Simulation summary

We ran r²SCAN+D3(BJ) on a substitutional sulfur impurity at the selenium site (site 2 of 3) in Pd3NiSe8 (C2/m, monoclinic) (1 in 24) and found that its mean density of states in a window of roughly ±0.4 eV centred on EF is 0.384 states/eV per atom.